First-principles data

* orthorhombic MnCoSi (No. 62): r2SCAN+rVV10 largest site-resolved magnetic moment 3.33 μB, μ_0M_s 1.29 T, magnitude of the spin polarization at the Fermi level 9 %, energy of the lowest non-ferromagnetic order relative to the ferromagnetic state 78 meV per magnetic atom; vs expt.: ordered moment 2.6 μB (TiNiSi type, for Mn)
* intermetallic NbTc (No. 221), (211) face: r²SCAN specific surface energy 3.1 J/m2
* LuAgSe$_{2}$ (lutetium silver selenide) (No. 109): r2SCAN+rVV10 magnetic moment 0.0 Bohr magnetons per atom
* B1 O4 Ta1 (No. 31): r²SCAN theoretical density 6.92 g cm⁻³, energy relative to competing phases 225 meV atom⁻¹, cohesive energy 6.96 eV per atom; vs expt.: B1 O4 Ta1 (behierite, I41/amd): density 7.86 g/cm³